DFT results

## the aqueous equilibrium [TaF(OH)5]⁻ ⇌ [TaOF(OH)4]²⁻ + H⁺
PBE0-D3(BJ)/SMD//B3LYP-D4 with 12 explicit outer waters results
remark: the same calculation in ωB97M-V/SMD missed its lab check; the method's mean absolute error on like measurements is 2.2 log units
pKa at 25 °C: 5.3

## deprotonation of [VO(OH)₃] to [VO₂(OH)₂]⁻ and H⁺ in aqueous solution
ωB97M-V/C-PCM//B3LYP-D4 with no outer waters and a literature proton hydration energy results
remark: the same calculation in ωB97M-V/SMD missed its lab check
pKa at 25 °C: 2.9

## aqueous equilibrium C6H6O7²⁻ ⇌ C6H5O7³⁻ + H⁺, ligand, in any protonation state: citrate
PBE0-D3(BJ)/SMD//B3LYP-D4 with 12 explicit outer waters results
remark: the method's mean absolute error on like measurements is 1.6 log units
pKa at 25 °C: 6.7

## the aqueous equilibrium [Zr(H2O)8]⁴⁺ ⇌ [Zr(OH)(H2O)6]³⁺ + H2O + H⁺
r2SCAN-D4/SMD//B3LYP-D4 with no outer waters and a literature proton hydration energy results
remark: the same calculation in ωB97M-V/SMD missed its lab check; the method's mean absolute error on like measurements is 4.0 log units
pKa at 25 °C: -6.2

## aqueous equilibrium [VO3(OH)]²⁻ ⇌ [VO4]³⁻ + H⁺
r2SCAN-D4/SMD//B3LYP-D4 with no outer waters and a literature proton hydration energy results
remark: the same calculation in ωB97M-V/SMD missed its lab check; the method's mean absolute error on like measurements is 4.0 log units
pKa at 25 °C: 24.8

## reaction [Ce(C₅H₇O₂)(H₂O)₇]²⁺ ⇌ [Ce(C₅H₇O₂)(OH)(H₂O)₅]⁺ + H₂O + H⁺ in aqueous solution, ligand, in any protonation state: acetylacetonate
r2SCAN-D4/SMD//B3LYP-D4 with no outer waters and a literature proton hydration energy results
remark: the same calculation in ωB97M-V/SMD missed its lab check; the method's mean absolute error on like measurements is 4.0 log units; Ce's f orbital was held fixed, which can move it by several kJ/mol
pKa at 25 °C: 11.5

## reaction [MoO(H₂O)₅]²⁺ ⇌ [Mo(OH)₃(H₂O)₃]⁺ + H⁺ in aqueous solution
ωB97M-V/SMD//B3LYP-D4 with 12 explicit outer waters results
remark: this method missed its lab check; the method's mean absolute error on like measurements is 1.6 log units; a structure keeps a stray imaginary mode
pKa at 25 °C: 3.1
standard Gibbs energy of reaction at 25 °C: 17.9 kJ/mol

## [Y(H₂O)₈]³⁺(aq) ⇌ [Y(OH)(H₂O)₇]²⁺(aq) + H⁺(aq)
LC-ωPBE-D3(BJ)/SMD//B3LYP-D4 with no outer waters and a literature proton hydration energy results
remark: the same calculation in ωB97M-V/SMD missed its lab check; the method's mean absolute error on like measurements is 4.1 log units
pKa at 25 °C: 9.9

## deprotonation of [Fe(C₂H₆O₇P₂)(OH)(H₂O)₃] to [Fe(C₂H₅O₇P₂)(OH)(H₂O)₃]⁻ and H⁺ in aqueous solution, ligand, in any protonation state: 1-hydroxyethane-1,1-diphosphonate
PBE0-D3(BJ)/SMD//B3LYP-D4 with 12 explicit outer waters results
remark: the same calculation in ωB97M-V/SMD missed its lab check; the method's mean absolute error on like measurements is 2.2 log units
pKa at 25 °C: 1.3

## the aqueous equilibrium [Fe(NH3)(H2O)5]³⁺ ⇌ [Fe(NH3)(OH)(H2O)4]²⁺ + H⁺
r2SCAN-D4/SMD//B3LYP-D4 with no outer waters and a literature proton hydration energy results
remark: the same calculation in ωB97M-V/SMD missed its lab check; the method's mean absolute error on like measurements is 4.0 log units
pKa at 25 °C: -7.3

## [Cr(C₃H₄N₂)(H₂O)₅]³⁺(aq) ⇌ [Cr(C₃H₄N₂)(OH)(H₂O)₄]²⁺(aq) + H⁺(aq), ligand, in any protonation state: imidazole
ωB97M-V/SMD//B3LYP-D4 with 12 explicit outer waters results
remark: this method missed its lab check; the method's mean absolute error on like measurements is 1.6 log units
pKa at 25 °C: 4.0
standard Gibbs energy of reaction at 25 °C: 22.8 kJ/mol

## the aqueous equilibrium [Cu(H3SiO4)(H2O)5]⁺ ⇌ [Cu(H3SiO4)(OH)(H2O)3] + H2O + H⁺, ligand, in any protonation state: silicate
ωB97M-V/C-PCM//B3LYP-D4 with no outer waters and a literature proton hydration energy results
remark: the same calculation in ωB97M-V/SMD missed its lab check
pKa at 25 °C: 5.8